Computed values

| crystal | space group | functional | Bader partial charge averaged over Li sites [e] | Bader partial charge averaged over Ag sites [e] | Bader partial charge averaged over Bi sites [e] | Bader partial charge averaged over Br sites [e] |
|---|---|---|---|---|---|---|
| Li2AgBiBr6 | C2, monoclinic | r2SCAN+rVV10 | 0.91 | 0.54 | 1.50 | -0.64 |